When RbScSnBr6 (P312) is calculated with r²SCAN + spin-orbit coupling, the valence spin splitting is 88 meV and the conduction spin splitting is 18 meV.
We ran r²SCAN + spin-orbit coupling on LiYCr2O8 (I-4m2) and found that its valence spin splitting is 0.00 meV and its conduction spin splitting is 0.00 meV.